formula & symmetry & system & method & remark & result & experiment \\
\hline
Cu2InAlO4 & P-3m1 & (11-20) surface, 7.7 Å film & GGA-PBEsol & - & mean nearest-neighbour distance 1.873 Å; z_max − z_min of the slab's atomic positions 6.631 Å; minimum interatomic distance 1.791 Å & - \\
CoAgCu3 & Imm2 & (010) surface plane, 3.6 Å thin film & revPBE & - & near-Fermi-level density of states (DOS, window half-width ≈ 0.2 eV) 0.909 states/eV per atom; spin polarization near the Fermi level -64.56 %; largest atomic spin magnetic moment 1.853 Bohr magnetons & - \\
cerussite (lead(II) carbonate) & - & (001) surface plane, 12.8 Å thin film & GGA-PBE & - & calculated band gap 3.25 eV & bulk PbCO3 (Pnma): band gap = 4.4 eV \\
ordered ZnSe0.5Te0.5 & P3m1 & (11-20) surface plane, 10.3 Å thin film & GGA-PBEsol & - & IP 5.36 eV & - \\
ordered Ga0.5Al0.5P & P-4m2 & - & DFT-LDA & - & bulk modulus 89 GPa & - \\
Sn2Ge2Se3Te & Pm & sheet, 1 layer & optB88-vdW & doubtful & electron effective mass m* 0.16 mₑ & - \\
Hf2Zr2S4TeSe3 & - & sheet & AM05 & doubtful: it includes the strain energy of another functional's geometry & E_mix (reference: HfZrS2Se2 and HfZrS2Te2 sheets of the same type) 2.047 meV per atom & - \\
NbTiN2 & P3m1 & - & r²SCAN & - & near-Fermi-level density of states (DOS, window half-width ≈ 0.4 eV) 0.619 states/eV per atom & - \\